| compound | space group | theory | remark | mixing enthalpy with respect to P63/mmc TiO<sub>2</sub> and P63/mmc GeO<sub>2</sub> [meV atom⁻¹] |
|---|---|---|---|---|
| TiGe<sub>3</sub>O<sub>8</sub> | P3m1, #156 | HSEsol | doubtful: it includes the strain energy of another functional's geometry | -24.09 |
| TiGeO<sub>4</sub> | P6<sub>3</sub>mc, #186 | LDA | doubtful: the cell and its end members may not have kept one structure | -62.35 |
| Ti<sub>3</sub>GeO<sub>8</sub> | P3m1, #156 | PBEsol | doubtful: the cell and its end members may not have kept one structure | -26.38 |